amorphous InGaZnO4 of low density (4.75 g/cm³), O atom (bonded to 1 In, 1 Ga and 1 Zn; to 2 In, 1 Ga and 1 Zn without the defect; 3.53 Å from the defect) at an O vacancy holding two H (charge 0; as two H on metals; the missing O was bonded to 2 In and 1 Zn; nearest metals In at 2.1 Å, In at 2.5 Å, Zn at 2.5 Å, Zn at 2.6 Å and Zn at 3.7 Å) by r²SCAN (remark: not checked against measurements; a learned potential made the glass; with the core hole its sign may differ) => initial-state O 1s binding-energy shift (relative to its element's mean in the defect-free film) -0.06 eV, initial-state O 1s binding-energy shift (relative to the same atom without the defect) -0.09 eV